Within r²SCAN on HSE06 geometries, substitutional oxygen on the nitrogen site complexed with substitutional scandium on the aluminum site in aluminum nitride (AlN) (charge 0, spin 1/2, about C1 symmetry, nucleus: N with 4 Al at 1.87 to 1.90 Å, 3.57 Å from the atom with the most spin) is found to have a net spin within the atom's Voronoi cell of 0.061 electrons. Substitutional lanthanum on the hafnium site complexed with a copper interstitial in monoclinic hafnium dioxide (space group P2_1/c) (charge +1, spin 1/2, about C1 symmetry, nucleus: Hf with 7 O at 2.06 to 2.21 Å and 1 Cu at 2.56 Å, 2.56 Å from the atom with the most spin) was studied in DD-PBE0 on HSE06 geometries, where its net spin within the atom's Voronoi cell equals -0.005 electrons. Ga on Hf's site next to interstitial H in HfZrO4 (space group Pc) (polar orthorhombic phase, Hf and Zr in alternate (001) planes, charge +1, spin 1/2, about C1 symmetry, nucleus: Hf with 7 O at 2.02 to 2.23 Å, 2.02 Å from the atom with the most spin) was studied in PBEsol on HSE06 geometries (remark: a lower, rearranged state exists), where its net spin within the atom's Voronoi cell equals -0.011 electrons. Within r²SCAN on HSE06 geometries, As on Si's site next to Se on Si's site in diamond cubic Si (space group Fd-3m) (charge 0, spin 1/2, about C3v symmetry, nucleus: Si with 4 Si at 2.34 to 2.36 Å, 5.8 Å from the atom with the most spin, mean of 3 alike) (remark: probably depends on the cell's size) is found to have a net spin within the atom's Voronoi cell of 0.005 electrons. Na on In's site in zinc-blende InP (space group F-43m) (charge -1, spin 1/2, about C3v symmetry, nucleus: P with 3 In at 2.50 to 2.51 Å and 1 Na at 2.66 Å, 4.55 Å from the atom with the most spin, mean of 3 alike) was studied in DD-PBE0 on HSE06 geometries, where its net spin within the atom's Voronoi cell equals 0.022 electrons. Substitutional vanadium on the silicon site complexed with a fluorine interstitial in 4H-silicon carbide (4H polytype, charge -2, spin 1, on the hexagonal site of Si, about Cs symmetry, nucleus: Si with 4 C at 1.84 to 1.89 Å, 3.08 Å from the atom with the most spin, mean of 3 alike) was studied in PBEsol on HSE06 geometries, where its net spin within the atom's Voronoi cell equals 0.016 electrons. Within HSE06, substitutional carbon on the oxygen site complexed with substitutional yttrium on the zirconium site in m-zirconium oxide (charge 0, spin 1/2, on the O site with 3 Zr at a mean 2.09 Å, about C1 symmetry, nucleus: Y with 6 O at 2.17 to 2.36 Å and 1 C at 2.87 Å, part of the defect, 2.87 Å from the atom with the most spin) is found to have a net spin within the atom's Voronoi cell of 0.002 electrons, a local p-channel spin population (PAW-sphere projection) of -0.001 electrons, an atomic d spin population ρ_d (PAW sphere) of 0.001 electrons and a N_f↑ − N_f↓ in the atom's PAW sphere of 0.001 electrons. Arsenic on the gallium site complexed with gallium on the arsenic site in gallium(III) arsenide (GaAs) (charge +1, spin 1/2, about Cs symmetry, nucleus: As with 4 Ga at 2.45 to 2.46 Å, 3.97 Å from the atom with the most spin, mean of 2 alike) was studied in PBEsol on HSE06 geometries (remark: probably depends on the cell's size; sensitive to the k-mesh), where its net spin within the atom's Voronoi cell equals 0.020 electrons. Within r²SCAN on HSE06 geometries, substitutional lanthanum on the aluminum site complexed with a copper interstitial in α-aluminium oxide (charge 0, spin 1/2, about C1 symmetry, nucleus: La with 9 O at 2.15 to 2.95 Å, part of the defect, 2.78 Å from the atom with the most spin) (remark: this charge is never the stable one) is found to have a net spin within the atom's Voronoi cell of 0.098 electrons. Within r²SCAN on HSE06 geometries, a manganese substitutional in cubic carbon (C) (space group Fd-3m) (charge 0, spin 1/2, about D2d symmetry, nucleus: C with 4 C at 1.54 to 1.55 Å, 2.96 Å from the atom with the most spin, mean of 4 alike) is found to have a net spin within the atom's Voronoi cell of -0.001 electrons.